First-principles data

Q: What does r2SCAN+D3 give for Na3AlF6 (P21/c)?
A: The calculated smallest direct gap is 8.16 eV.

Q: What does PBE0 give for tetragonal SrC₂?
A: The calculated smallest direct gap is 4.57 eV.